Simulation summary

crystal  space group  case  method  result
Ag2Cu5Al5  P3m1  -  hybrid DFT (HSE06)  density of states within about 0.4 eV of the Fermi level 0.256 states/eV per atom
Ag2F5  P-1  -  DFT (LDA)  density of states within about 0.4 eV of the Fermi level 0.258 states/eV per atom
RuRh4Pt7  P-3m1  -  r2SCAN+SOC  density of states within about 0.4 eV of the Fermi level 1.402 states/eV per atom
TiNb2WAl12  Cmm2  neutral V_Nb (site 2 of 2), periodic cell with 48 atoms  DFT (LDA)  density of states within about 0.4 eV of the Fermi level 0.253 states/eV per atom
Zr3Nb2MoN6  P-6m2  neutral Mo vacancy, 48-atom cell  hybrid DFT (HSE06)  density of states within about 0.4 eV of the Fermi level 0.333 states/eV per atom
LaZrTaN3  P2_1/m  C_N (4-fold site), 1/12 substitution  DFT (PBEsol)  density of states within about 0.4 eV of the Fermi level 0.343 states/eV per atom
Ta2NbCN2  P3m1  P substituting for N (next to 6 Ta), 1 in 8  DFT (PBEsol)  density of states within about 0.4 eV of the Fermi level 0.421 states/eV per atom
MgGa3  I4/mmm  Li_Ga (site 1 of 2), Li doping level: 16.7%  r2SCAN-L  density of states within about 0.4 eV of the Fermi level 0.355 states/eV per atom
Ti5Sn4  P6_3/mcm  -  DFT (PBEsol)  density of states within about 0.4 eV of the Fermi level 0.767 states/eV per atom
Ti2RuRh  Fm-3m  neutral V_Ru, periodic cell with 32 atoms  r2SCAN+rVV10  density of states within about 0.4 eV of the Fermi level 0.846 states/eV per atom
ZrTi2Te6  P-31m  -  r2SCAN+rVV10  density of states within about 0.4 eV of the Fermi level 0.417 states/eV per atom
ZrCo3B2  R-3m  Ti substituting for Zr (site 1 of 2), 1 in 6  DFT (r2SCAN)  density of states within about 0.4 eV of the Fermi level 0.510 states/eV per atom
HfGe  Fm-3m  -  DFT (r2SCAN)  density of states within about 0.4 eV of the Fermi level 0.227 states/eV per atom
Ir3Pt  P4/mmm  Fe_Pt, 1/8 substitution  optB88-vdW  density of states within about 0.4 eV of the Fermi level 1.061 states/eV per atom; spin polarisation near the Fermi level 1.19 %; net spin moment of the cell 2.995 μB; largest spin moment on one atom 2.775 μB
Hf6C3N2O  C2/m  -  r2SCAN+rVV10  density of states within about 0.4 eV of the Fermi level 0.223 states/eV per atom
V2AlC MAX phase  P63/mmc  W substituting for V, 1 in 16  DFT (r2SCAN)  density of states within about 0.4 eV of the Fermi level 0.525 states/eV per atom